First-principles data

Crystal & Space group & System & Functional & Calculated minimum direct band gap [eV] & expt. \\
\hline
SiGe & Pmma & -1.5% (001) biaxial strain & GW (G₀W₀@PBE) & 1.119 & - \\
zinc-blende InP & F-43m & -1.5% uniaxial strain along [111], other dimensions held & DFT (PBEsol) & 0.567 & unstrained InP (zincblende, F-43m): band gap 1.34 eV (300 K, direct) \\
GaB2P3 & I-4m2 & - & HSE06@PBE & 1.255 & - \\
zinc-blende GaAs & F-43m & -4.5% biaxial strain in the (001) plane & HSE06@PBE & 1.444 & unstrained GaAs (cubic, F-43m): band gap 1.4 eV (298 K) \\